| crystal | symmetry | system | functional | remark | surface energy γ [J/m2] |
|---|---|---|---|---|---|
| Mo3GeSi5 | Imm2 | (010) surface, 9.6 Å film | HSE | doubtful: it includes the strain energy of another functional's geometry | 3.13 |
| Ca4PtAu | P4/mmm | (101) surface, 4.0 Å film | PET-OMat-S (machine-learned potential) | - | 0.44 |